{"compound": "ordered ZnS0.25Se0.5Te0.25", "space_group": "R3m", "system": "(11-20) surface, 10.0 Å thick film", "method": "r2SCAN+D3(BJ)", "ionization energy [eV]": 5.63}
{"compound": "In3AlAs2Sb2", "space_group": "P3m1", "system": "(11-20) surface, 4.4 Å film", "method": "HSE06", "ionization energy [eV]": 5.65}
{"compound": "Mg2Th", "space_group": "Fd-3m", "system": "La substituting for Th, 1 in 8", "method": "PBEsol", "lattice constant a [Å]": 8.482, "mean distance from the doped site to its 16 nearest neighbours [Å]": 3.579, "change in volume per atom [%]": 0.794}
{"compound": "scandium titanium antimonide Sc4TiSb5", "space_group": "I4/mmm", "system": "(110) surface, 11.5 Å thick film", "method": "r2SCAN", "work function [eV]": 4.12}
{"compound": "Li2HgBr4", "space_group": "I-4", "method": "r2SCAN", "bulk modulus [GPa]": 14}
{"compound": "YPd6Zn5", "space_group": "Cmmm", "system": "(010) surface, 18.5 Å film", "method": "PET-MAD-S 1.6 (machine-learned potential)", "surface energy [J/m²]": 1.36}
{"compound": "tantalum monoarsenide", "space_group": "I4_1md", "system": "substitutional Pb on the Ta site, 1 of 18 replaced", "method": "r2SCAN+rVV10", "substitution energy [eV]": 4.87}
{"compound": "Au5Ag2", "space_group": "C2/c", "system": "(001) surface, 11.2 Å film", "method": "r2SCAN+SOC", "remark": "doubtful: it includes the strain energy of another functional's geometry", "surface energy [J/m²]": 1.10}
{"compound": "YIn2GaAl3N7", "space_group": "Cm", "method": "mBJ", "remark": "doubtful", "hole mass (harmonic mean over directions) [m_e]": 0.932}
{"compound": "Zr5TaZn4", "space_group": "P4/mmm", "method": "r2SCAN+D3(BJ)-ATM", "density of states within about 0.4 eV of the Fermi level [states/eV per atom]": 0.710}
{"compound": "LaRhGa5 intermetallic", "space_group": "P4/mmm", "system": "neutral vacancy on the La sublattice, 28-atom supercell", "method": "r2SCAN+SOC", "density of states within about 0.4 eV of the Fermi level [states/eV per atom]": 0.361}
{"compound": "CaPd4Au8", "space_group": "C2/m", "system": "neutral O interstitial, 26-atom cell, from the pure elements", "method": "TM", "remark": "doubtful: it includes the strain energy of another functional's geometry", "formation energy [eV]": -0.47}
{"compound": "Ru2Co3Ni2 intermetallic", "space_group": "Cm", "system": "neutral Co on the Ni site (next to 6 Co, 2 Ni and 4 Ru), 28-atom supercell", "method": "PBEsol", "mean outward shift of the defect site's first shell of neighbours [Å]": -0.008, "largest shift of a host atom [Å]": 0.026}
{"compound": "α-vanadia", "system": "substitutional Fe on the vanadium site, 1 of 8 replaced", "method": "r2SCAN", "lattice constant a [Å]": 3.536, "lattice constant b [Å]": 11.51, "lattice constant c [Å]": 4.318, "mean distance from the doped site to its 5 nearest neighbours [Å]": 1.794, "change in volume per atom [%]": -1.464}
{"compound": "CoNiCuAl intermetallic", "space_group": "F-43m", "method": "MACE-MPA-0 (machine-learned potential)", "lowest optical phonon at the zone centre (negative if imaginary) [cm⁻¹]": 182.6}
{"compound": "Cr", "space_group": "Pm-3n", "method": "LAK", "density of states within about 0.4 eV of the Fermi level [states/eV per atom]": 0.646}
{"compound": "calcium tantalum platinum germanide Ca2TaPt3Ge4", "space_group": "C222", "system": "substitutional Sb on the Ge site (site 3 of 3), 1 of 12 replaced", "method": "vdW-DF3-opt2", "substitution energy [eV]": 0.38}
{"compound": "CsSnTe2S", "space_group": "P-1", "method": "r2SCAN", "formation energy [eV per atom]": -0.72}
{"compound": "ordered Sr0.25Ca0.75PdP", "space_group": "Pmm2", "method": "r2SCAN", "bulk modulus [GPa]": 85}
{"compound": "MgHf2In3 intermetallic", "space_group": "P4/mmm", "system": "substitutional Hg on the In site (next to 4 Hf, 4 In and 4 Mg), dopant: Hg, 3.7%", "method": "r2SCAN", "remark": "doubtful: differences from other cells or methods may come from unequal k-meshes, smearings or other settings", "lattice constant a [Å]": 3.110, "lattice constant c [Å]": 13.37}
{"compound": "La2Ni2Ag intermetallic", "space_group": "P4/mbm", "method": "PBEsol", "lowest optical phonon at the zone centre (negative if imaginary) [cm⁻¹]": 53.62}
{"compound": "Mg4LaZn intermetallic", "space_group": "Pmma", "system": "neutral vacancy on the Mg sublattice (next to 2 La, 8 Mg and 2 Zn), vs. pure elements, 24 atoms/cell", "method": "HSE06", "remark": "doubtful: it includes the strain energy of another functional's geometry", "formation energy [eV]": 1.27}
{"compound": "Rb2ZrCl4Br2", "space_group": "C2/m", "system": "(010) surface, 3.6 Å film", "method": "HSE06", "surface energy [J/m²]": 0.08}
{"compound": "calcium copper phosphide Ca2Cu6P5", "space_group": "I4/mmm", "system": "neutral vacancy on the P sublattice (site 3 of 3), vs. pure elements, 26 atoms/cell", "method": "PBEsol", "formation energy [eV]": 1.69}
{"compound": "ytterbium silicide Yb5Si3", "space_group": "P6_3/mcm", "system": "(10-11) surface, 7.1 Å thick film", "method": "r2SCAN", "remark": "doubtful: the cells may differ in a second way, such as a distortion that only some of them made, so their differences needn't come from the stated change", "surface energy [J/m²]": 1.08}
{"compound": "CuAl7", "space_group": "Fm-3m", "system": "neutral Cu-on-Al antisite (next to 10 Al and 2 Cu), 64-atom cell, Al-rich", "method": "MACE-MPA-0 (machine-learned potential)", "formation energy [eV]": -0.11}
{"compound": "Sc5Pd4Zn intermetallic", "space_group": "P4/mmm", "system": "(110) surface, 6.9 Å thick film", "method": "PBEsol", "density of states within about 0.2 eV of the Fermi level [states/eV per atom]": 0.815}
{"compound": "scheelite-type strontium chromate(VI)", "system": "substitutional W on the Cr site, 1 of 4 replaced", "method": "r2SCAN", "substitution energy [eV]": -1.97}
{"compound": "Ta3Mo2Fe intermetallic", "space_group": "P4/mmm", "method": "TM", "magnetic moment [μB per atom]": 0.12}
{"compound": "Sc6InGaAl4N12", "space_group": "Cm", "method": "r2SCAN", "mean distance from Ga to its 4 nearest neighbours [Å]": 1.969, "mean distance from In to its 4 nearest neighbours [Å]": 2.134}
{"compound": "ordered InSe0.875S0.125", "space_group": "P3m1", "system": "neutral F interstitial, 48-atom supercell", "method": "HSE06+D3(BJ)", "remark": "doubtful", "net spin moment of the cell [μB]": 0.500, "largest spin moment on one atom [μB]": 0.041}
{"compound": "rubidium sodium rhodium chloride Rb2NaRhCl6", "space_group": "P-3m1", "method": "PBEsol", "remark": "without LO-TO splitting", "highest zone-center phonon [cm⁻¹]": 321}